Calculated properties

* CdZnS2 (space group No. 115): the Wannier-Mott model (on r²SCAN's masses and permittivity) (remark: by the Wannier-Mott model) lowest singlet exciton binding energy based on G0W0 quasiparticle energies 0.0536 eV
* Hg2Cd2ZnSe5 (space group No. 5): the Wannier-Mott model (on r²SCAN's masses and permittivity) (remark: by the Wannier-Mott model) lowest singlet exciton binding energy based on G0W0 quasiparticle energies 0.0066 eV
* wurtz-stannite Li2CdGeS4: the Wannier-Mott model (on r²SCAN's masses and permittivity) (remark: by the Wannier-Mott model) lowest singlet exciton binding energy based on G0W0 quasiparticle energies 0.141 eV
* Zn3Al2S6 (space group R3): the Wannier-Mott model (on r²SCAN's masses and permittivity) (remark: by the Wannier-Mott model) lowest singlet exciton binding energy based on G0W0 quasiparticle energies 0.1192 eV